{"compound": "GeS₂", "space_group": "P4₂/nmc, no. 137", "system": "bismuth dopant on a sulfur site, on 1 of 16 sublattice sites", "method": "r2SCAN+D3(BJ)", "lattice constant a [Å]": 3.512, "lattice constant c [Å]": 11.21, "mean distance from the doped site to its 2 nearest neighbours [Å]": 2.682, "change in volume per atom [%]": 3.863}
{"compound": "Sr₂PdZnAl₆", "space_group": "R-3, no. 148", "system": "silicon dopant on an aluminum site, on 1 of 24 sublattice sites", "method": "r2SCAN+SOC", "remark": "doubtful: it includes the strain energy of another functional's geometry", "substitution energy [eV]": 0.5}
{"compound": "CsGaBr4", "space_group": "Pnma", "system": "neutral Br vacancy (site 1 of 3), 24-atom cell", "method": "PBEsol", "mean outward shift of the defect site's first shell of neighbours [Å]": -0.088, "largest shift of a host atom [Å]": 0.627}
{"compound": "Zr₂O", "space_group": "P312, no. 149", "system": "neutral oxygen monovacancy (site 1 of 5), simulation box of 36 atoms", "method": "r2SCAN", "density of states within about 0.4 eV of the Fermi level [states/eV per atom]": 0.403}